Calculated properties

Compound & System & Method & Remark & Base-10 logarithm of the rate constant for desorption of the intact molecule in s⁻¹ at 150 °C \\
\hline
a-HfO2 with a surface OH coverage of 6.7 per nm² & tetrakis(dimethylamido)hafnium adsorbed on a full inhibitor layer of 1,2,4-triazole (bound by triazole + OH* → C2H2N3* + H2O; 4.2 per nm²), less one molecule per cell,, supercell area of 1.19 nm² & transition-state theory on HSE06-D3(BJ)//r²SCAN+rVV10 & not checked against measurements; one patch of a glass that a learned potential made; with estimated vibrations & 11.0 \\
TiN(111) surface with a full O monolayer at bulk-continuation N sites, one in three O present as O-H & tricarbonyl(trimethylenemethane)ruthenium adsorbed on a full inhibitor layer of 3-hexyne (bound by hexyne + H* → C6H11*; 3.1 per nm²), supercell area of 1.62 nm² & transition-state theory on optB88-vdW//r²SCAN+rVV10 & not checked against measurements; with estimated vibrations & 12.4 \\
Cu(100), with half a layer of Cl in fourfold hollows (c(2×2)) & tricarbonyl(trimethylenemethane)ruthenium adsorbed, 1.01 nm² cell & transition-state theory on r²SCAN+rVV10 & not checked against measurements & 12.5 \\